I-42m Ag$_{2}$ZnSnS$_{4}$(001)/F-43m ZnS(100) by r2SCAN+rVV10 with HSE06 band edges -> valence band offset E$_{v}$(Ag$_{2}$ZnSnS$_{4}$) − E$_{v}$(ZnS) -0.423 eV, conduction band offset E$_{c}$(Ag$_{2}$ZnSnS$_{4}$) − E$_{c}$(ZnS) -2.50 eV
Ti$_{5}$CuBi$_{3}$ (11-20) surface (space group P6$_{3}$/mcm, hexagonal) by r2SCAN+rVV10 -> work function Φ 4.07 eV